First-principles data

HSE06-D3(BJ)//r2SCAN+rVV10 gives the reaction O-H* + Ru(tmm)(CO)3 → O-Ru(CO)3(tmm·H)* (Ru(tmm)(CO)3 = tricarbonyl(trimethylenemethane)ruthenium) at a full inhibitor layer of pyridine (bound by pyridine + H* → C5H6N*; 1.4 per nm²) on amorphous TiO2 with 4.1 OH per nm² (1.46 nm² cell) (remark: not checked against measurements; one patch of a glass that a learned potential made; the reference layer relaxed to a lower form) a ΔE_rxn (separated reactants → adsorbed products) of -0.43 eV.